{"compound": "rhombohedral RbBiSTe", "space_group": "R3m", "method": "DFT (PBEsol)", "lowest optical-branch frequency at the BZ center (negative for an imaginary mode) [cm⁻¹]": 54.61, "mean electronic dielectric constant ε∞": 9.841, "mean long-wavelength refractive index": 3.137}
{"compound": "cubic La3CoSn", "space_group": "Pm-3m", "system": "+1.6% biaxial strain in the (111) plane", "method": "HSE06 hybrid DFT", "lowest optical-branch frequency at the BZ center (negative for an imaginary mode) [cm⁻¹]": 65.13}
{"compound": "trigonal InGa3N3Sb", "space_group": "P3m1", "method": "DFT (PBEsol)", "lowest optical-branch frequency at the BZ center (negative for an imaginary mode) [cm⁻¹]": 29.36}
{"compound": "orthorhombic GaAl3N4", "space_group": "Amm2", "method": "DFT (PBEsol)", "lowest optical-branch frequency at the BZ center (negative for an imaginary mode) [cm⁻¹]": 168.7, "average lattice thermal conductivity at room temperature [W/m-K]": 121.8, "mean phonon thermal conductivity κph at room temperature, excluding phonon-isotope scattering [W/m-K]": 127.1}
{"compound": "trigonal CV2", "space_group": "P-3m1", "system": "+2.4% uniaxial strain along [11-20], other dimensions held", "method": "r2SCAN meta-GGA", "lowest optical-branch frequency at the BZ center (negative for an imaginary mode) [cm⁻¹]": 199.3}
{"compound": "tetragonal TaNi", "space_group": "P4/mmm", "system": "on the lattice of TaPt", "method": "r2SCAN meta-GGA", "lowest optical-branch frequency at the BZ center (negative for an imaginary mode) [cm⁻¹]": 124.4}
{"compound": "rhombohedral InGa6P5As2", "space_group": "R3m", "method": "GFN1-xTB (tight binding)", "lowest optical-branch frequency at the BZ center (negative for an imaginary mode) [cm⁻¹]": 28.44}
{"compound": "LuTaO4", "space_group": "P2/c", "method": "BEEF-vdW", "lowest optical-branch frequency at the BZ center (negative for an imaginary mode) [cm⁻¹]": 81.43}
{"compound": "CsNaPH", "space_group": "P3m1", "system": "at 3 GPa", "method": "r2SCAN+D4", "lowest optical-branch frequency at the BZ center (negative for an imaginary mode) [cm⁻¹]": 112.5, "mean electronic dielectric constant ε∞": 4.423, "mean long-wavelength refractive index": 2.103, "signed birefringence (nε − nω)": -0.033}
{"compound": "α-strontium metasilicate", "system": "+1.6% biaxial strain in the (100) plane", "method": "r2SCAN meta-GGA", "lowest optical-branch frequency at the BZ center (negative for an imaginary mode) [cm⁻¹]": 84.89}
{"compound": "hexagonal Zn3Si", "space_group": "P63/mmc", "method": "DFT (PBEsol)", "lowest optical-branch frequency at the BZ center (negative for an imaginary mode) [cm⁻¹]": 44.72}
{"compound": "tetragonal strontium magnesium fluoride", "space_group": "I41/a", "method": "DFT (PBEsol)", "lowest optical-branch frequency at the BZ center (negative for an imaginary mode) [cm⁻¹]": 70.34, "mean electronic dielectric constant ε∞": 2.164, "mean long-wavelength refractive index": 1.471, "signed birefringence (nε − nω)": 0.006}
{"compound": "orthorhombic Ba2ScAlO5", "space_group": "Imma", "method": "r2SCAN meta-GGA", "lowest optical-branch frequency at the BZ center (negative for an imaginary mode) [cm⁻¹]": 89.66}
{"compound": "tetragonal WO3", "space_group": "P4/ncc", "system": "-3% uniaxial strain along [110]", "method": "PET-OMAD-S (machine-learned potential)", "lowest optical-branch frequency at the BZ center (negative for an imaginary mode) [cm⁻¹]": -25.88}
{"compound": "cubic ScHfIrAg", "space_group": "F-43m", "method": "HSE06 hybrid DFT", "lowest optical-branch frequency at the BZ center (negative for an imaginary mode) [cm⁻¹]": 66.82}
{"compound": "orthorhombic ZnSiAsP", "space_group": "I212121", "method": "DFT (PBEsol)", "lowest optical-branch frequency at the BZ center (negative for an imaginary mode) [cm⁻¹]": 83.89}